Computed values

We ran r²SCAN+rVV10 on ordered Hg₀.₂₅Zn₀.₇₅Se₀.₇₅Te₀.₂₅ (space group P3m1) and found that its volume per atom is 25.3 Å³/atom.
When ordered Mg₀.₂Zn₀.₄Cd₀.₄Te (space group P1) is calculated with PET-OMat-S (machine-learned potential), the bulk modulus K is 37 GPa.
When CaIn₄La (space group Imm2) (-2% uniaxial strain along [100]) is calculated with rVV10, the average DOS within approximately ±0.2 eV of the Fermi level is 0.561 states/eV per atom.
When hexagonal LiSbZn is calculated with WC, the E_form is -0.38 eV atom⁻¹.
We ran PBEsol on Au2Cu2SnSb (space group R3m) and found that its volume per atom is 19.6 Å³/atom.
When PdV (space group Pmma) (+1.5% uniaxial strain along [100]) is calculated with HSE06, the average DOS within approximately ±0.2 eV of the Fermi level is 0.928 states/eV per atom, the average electron speed at the Fermi level is 3.710 10⁵ m/s, the strain-induced change in total energy is 2.225 meV per atom and the axial stress under uniaxial loading (tensile positive) is 2.940 GPa.
When BaRh₂Zn₃ (space group P6/mmm) is calculated with PBEsol, the bulk modulus K is 96 GPa.
When CoCs₂FS₂ (space group P3̄m1) (+2.25% uniaxial strain along [0001]) is calculated with r2SCAN (remark: without LO-TO splitting), the maximum zone-center phonon frequency (no LO-TO splitting) is 332 cm-1.
We ran SevenNet-l3i5 (machine-learned potential) on AuLu₃O₆ (space group P1̄) and found that its volume per atom is 13.0 Å³/atom.
When Ag₂BaMg (space group R3̄m) is calculated with HSE06, the E_form is -0.24 eV atom⁻¹.
We ran HSE06 on Fe3As2 (space group P-3m1) (remark: doubtful: the cell isn't fully relaxed) and found that its net spin moment is 2.03 μB per atom.
We ran HSE06 on AsCuSSi (space group R3m) and found that its E_form is -0.39 eV atom⁻¹.